harmonic transition-state theory on r²SCAN+rVV10//rev-vdW-DF2 gives AlH(CH₃)₂_ad → AlH(CH₃)_ad + CH₃_ad on F-precovered RuAl(100) (Al-term., 13.0 F_ad/nm²) (supercell area of 1.07 nm²) (remark: the same calculation in rev-vdW-DF2 missed its lab check on clean surfaces' barriers; the surface itself rearranges; the barrier may be too high, as the path starts above the reactants' lowest state; the saddle has no imaginary mode on a rigid slab; the layer rearranges into a higher form than its reference, and a lower one may exist; the saddle is mainly another motion than the bond's breaking) a log10(k_f/s⁻¹) at 200 °C of -1.0, a log10(k_f/s⁻¹) at 300 °C of 1.0 and a log10(k_f/s⁻¹) at 400 °C of 2.5.
r²SCAN with semicore states predicts that an O atom (bonded to 1 In and 2 Ga at 1.82 to 2.15 Å) in amorphous indium gallium zinc oxide with an atomic ratio of In:Ga:Zn = 1:2:1 (undefected host, quenched structure no. 7) (remark: such values missed their lab check; a learned potential made the glass) has a ¹⁷O NMR quadrupolar coupling parameter C_Q of 6.38 MHz.
HISS gives a C-for-O substitution in alpha-Al₂O₃ in R-3c (M_tot = 1 μ_B at q = +5, M_tot = 0 μ_B at q = +4, metastable state at q = +4) (remark: it has rearranged away from the named sites; one charge is never the lowest (negative U); the same atoms are lower as another defect; an unsure charge correction; this method missed its lab check) a transition level (4+/5+) above E_v of 1.29 eV and a transition level (4+/5+) below E_c of 8.16 eV.
ωB97M-V//ωB97X-D3(BJ) gives the gas-phase silylation Ir(Me-amd)(CO)2 + Si2H6 → Ir(SiH3)(CO)2 + SiH3N(C(CH3)(NCH3))(CH3) (Me-amd: N,N'-dimethylacetamidinate) (remark: not checked against measurements) a singlet TS enthalpy at 298 K with respect to the isolated reactants (step 1 of 2) of 37.9 kJ mol⁻¹.